First-principles data

HSE06 gives Ti$_{5}$Rh$_{3}$ (#229) a theoretical bandgap of 0.00 eV.